Calculated properties

Q: What does r2SCAN meta-GGA give for an O vacancy with added F near the interface of amorphous SiO2 on amorphous InGaZnO4 (model 2) (0.4 Å into the amorphous SiO2 from interface 1) (remark: one site in one model; includes a wider rearrangement of the stack; not checked against measurements)?
A: The E_bind of F (isolated-atom reference, positive = stable against loss of the atom), same charge +1 with and without the atom is 6.90 eV, the E_bind of F (isolated-atom reference, positive = stable against loss of the atom), same charge 0 with and without the atom is 3.80 eV, the binding energy with respect to atomic F (positive = exothermic binding) at E_F = E_V of amorphous InGaZnO4 is 6.05 eV, the energy required to remove the F atom to a free atom, with the Fermi level at midgap of amorphous InGaZnO4 is 6.78 eV and the energy gain on capture of a free F atom (positive if bound), Fermi level at the a-InGaZnO4 conduction band minimum is 6.02 eV.